First-principles data

compound, symmetry, case, functional, result
Co3Ga7, Im-3m, (111) surface, the study of adsorption in BEEF-vdW (on RPBE's structures), σ_BEEF-vdW(ΔE_ads(H)) 0.09 eV; σ_BEEF-vdW(ΔE_ads(S)) 0.12 eV; BEEF-vdW ensemble standard deviation of E_ads(H) − E_ads(S) 0.17 eV
Ti17Ta3PtAu11C16(0001) surface, #164, slab: large, the study of adsorption in BEEF-vdW (on RPBE's structures), σ_BEEF-vdW(ΔE_ads(H)) 0.12 eV; standard deviation σ_BEEF of the binding energy of adsorbed OH 0.18 eV; BEEF-vdW ensemble uncertainty in the adsorption energy difference between H and OH 0.20 eV
ScTa2C3(131) surface, #12, -, the study of adsorption in BEEF-vdW (on RPBE's structures), σ_BEEF-vdW(ΔE_ads(H)) 0.09 eV
Hf4N5, I4/m, (001) surface, the study of adsorption in BEEF-vdW (on RPBE's structures), σ_BEEF-vdW(ΔE_ads(H)) 0.23 eV; standard deviation σ_BEEF of the binding energy of adsorbed OH 0.32 eV; BEEF-vdW ensemble uncertainty in the adsorption energy difference between H and OH 0.10 eV
ScHf3N4, Pm-3m, "(100) surface, slab: large", the study of adsorption in BEEF-vdW (on RPBE's structures), σ_BEEF-vdW(ΔE_ads(H)) 0.21 eV
Pd5GaAs(112) surface, #123, slab: large, the study of adsorption in BEEF-vdW (on RPBE's structures), σ_BEEF-vdW(ΔE_ads(H)) 0.12 eV; σ_BEEF-vdW(ΔE_ads(O)) 0.24 eV; BEEF-vdW ensemble standard deviation of E_ads(H) − E_ads(O) 0.21 eV
Ti4WC5(001) surface, #87, slab: large, the study of adsorption in BEEF-vdW (on RPBE's structures), σ_BEEF-vdW(ΔE_ads(H)) 0.10 eV
Pt2Si3(10-10) surface, #194, slab: large, the study of adsorption in BEEF-vdW (on RPBE's structures), σ_BEEF-vdW(ΔE_ads(H)) 0.07 eV; standard deviation σ_BEEF of the binding energy of adsorbed CO 0.11 eV; BEEF-vdW ensemble uncertainty in the adsorption energy difference between H and CO 0.07 eV
Cu3AsTe4(11-20) surface, #186, slab: large, the study of adsorption in BEEF-vdW (on RPBE's structures), σ_BEEF-vdW(ΔE_ads(H)) 0.28 eV; standard deviation σ_BEEF of the binding energy of adsorbed CO 0.12 eV; BEEF-vdW ensemble uncertainty in the adsorption energy difference between H and CO 0.21 eV
TiCuSi, I4/mmm, "(112) surface, slab: large", the study of adsorption in BEEF-vdW (on RPBE's structures), σ_BEEF-vdW(ΔE_ads(H)) 0.08 eV
D023 MnPd3(114) surface, -, -, the study of adsorption in BEEF-vdW (on RPBE's structures), σ_BEEF-vdW(ΔE_ads(H)) 0.10 eV; standard deviation σ_BEEF of the binding energy of adsorbed CO 0.21 eV; BEEF-vdW ensemble uncertainty in the adsorption energy difference between H and CO 0.16 eV
Ni3InN(11-22) surface, #194, -, the study of adsorption in BEEF-vdW (on RPBE's structures), σ_BEEF-vdW(ΔE_ads(H)) 0.09 eV
Ti2CuAuSi2(102) surface, #26, -, the study of adsorption in BEEF-vdW (on RPBE's structures), σ_BEEF-vdW(ΔE_ads(H)) 0.06 eV
Ti3Ga2Sn, Immm, "(100) surface, slab: large", the study of adsorption in BEEF-vdW (on RPBE's structures), σ_BEEF-vdW(ΔE_ads(H)) 0.07 eV; σ_BEEF-vdW(ΔE_ads(N)) 0.25 eV; BEEF-vdW ensemble standard deviation of E_ads(H) − E_ads(N) 0.21 eV
Mn4Al4Ge(001) surface, #129, slab: large, the study of adsorption in BEEF-vdW (on RPBE's structures), σ_BEEF-vdW(ΔE_ads(H)) 0.11 eV; σ_BEEF-vdW(ΔE_ads(S)) 0.15 eV; BEEF-vdW ensemble standard deviation of E_ads(H) − E_ads(S) 0.15 eV
Pd2CuAl(112) surface, #139, -, the study of adsorption in BEEF-vdW (on RPBE's structures), σ_BEEF-vdW(ΔE_ads(H)) 0.11 eV
ordered Hf0.2Ti0.8N(001) surface, #87, slab: large, the study of adsorption in BEEF-vdW (on RPBE's structures), σ_BEEF-vdW(ΔE_ads(H)) 0.24 eV
Ca2PdAu(110) surface, #225, -, the study of adsorption in BEEF-vdW (on RPBE's structures), σ_BEEF-vdW(ΔE_ads(H)) 0.07 eV; standard deviation σ_BEEF of the binding energy of adsorbed CO 0.13 eV; BEEF-vdW ensemble uncertainty in the adsorption energy difference between H and CO 0.09 eV